r2SCAN meta-GGA run on BiNNiO (space group P4/nmm, #129), under an applied pressure of 3 GPa finished: a-axis lattice constant = 3.741 Å, c-axis lattice parameter = 7.496 Å, ρ = 9.424 g/cm3, mean NN distance = 2.121 Å, distance from bismuth to the closest atom in its first coordination shell = 2.288 Å, maximum distance from Bi to its first-shell neighbors = 2.288 Å
PET-MAD-S 1.6 (machine-learned potential) run on Ge₂HgS₄Sn (space group Cmmm, #65) finished: atomic volume = 21.4 Å³/atom